Simulation summary

| formula | system | method | remark | C_Q (e²qQ/h) of ¹⁷O [MHz] |
|---|---|---|---|---|
| low-density non-crystalline InGaZnO4 (mass density 5.24 g/cm³) | O atom (bonded to 1 In and 2 Ga; 3.00 Å from the defect) at an O vacancy holding one H (charge +1; as H on metal; the missing O was bonded to 1 In and 2 Zn; nearest metals In at 1.9 Å, Zn at 2.2 Å, Zn at 2.3 Å, Zn at 3.3 Å and In at 4.1 Å) | HSE06 on r2SCAN geometries | such values missed their lab check; a learned potential made the glass; includes a lasting rearrangement of the glass | 4.98 |